DFT results

low-cristobalite SiO₂(101) (single-silanol coverage: 4.9 nm⁻²), gain peak (mostly the O-H stretch of weakly hydrogen-bonded OH bonded to Si) in the infrared difference spectrum (after less before, reacting groups only, field normal to the surface, 20 cm-1 line width) of the step O-MoCl4* + H2S → O-MoCl3(SH)* + HCl (earlier: MoCl5 binds at O-H and loses Cl as HCl), 1.6 nm² supercell | r²SCAN+rVV10 (remark: not checked against measurements; the product may have lower forms) | infrared intensity gained (per cell, as that of one line of the same height) 13 km/mol